Q: What does MACE-MPA-0 (machine-learned potential) give for scandium indium oxide (Sc3InO) (Pm-3m, #221)?
A: The modulus of rigidity (Hill average) is 60.65 GPa, the modulus of elasticity (Hill average) is 149.4 GPa, the elastic constant C11 is 153.5 GPa, the elastic constant C12 is 62.60 GPa, the elastic constant C44 is 73.56 GPa and the polycrystalline Poisson's ratio ν (Hill average) is 0.232.